Within scalar-relativistic r2SCAN, the isolated neutral K–Au diatomic system (lowest electronic state obtained, classical binary collision, repulsive part of the potential only, potassium on gold at rest, incident energy in the lab frame) (remark: not checked against measurements) is found to have a nuclear stopping cross section (at 120 eV) of 146 eV Å², a nuclear stopping cross section (at 360 eV) of 273 eV Å², a nuclear stopping cross section (at 1199 eV) of 504 eV Å² and a nuclear stopping cross section (at 3596 eV) of 788 eV Å².